{"formula": "SrAg2Zn2", "sg": "P4/nmm", "xc": "r2SCAN meta-GGA", "colour parameter L*": 91, "redness (a*)": -1, "CIELAB b*": 2, "colour coordinate C* (CIELAB)": 2}
{"formula": "Na3PtSc3O8", "sg": "R-3m", "xc": "HSE06 hybrid DFT", "calculated smallest direct gap [eV]": 3.81, "calculated electronic band gap Eg with SOC included [eV]": 3.73, "calculated spin-orbit-corrected direct band-gap energy [eV]": 3.73}